At the r2SCAN+rVV10 level, a surface Zr atom (bonded to 6 O, and to F of the adsorbate; 1.5 Å below the adsorbate-free surface's top heavy atom; one of 2 alike) beside intact adsorbed SiF4 on hydroxylated monoclinic ZrO2(-111), with 4.5 bridging OH per nm² (coverage 0.75 per nm²) (remark: a bond of the surface opens) shows a shortest bond length Zr-O of 2.03 Å, a longest bond length Zr-O of 2.29 Å and a bond length Zr-F (to the adsorbate) of 2.38 Å.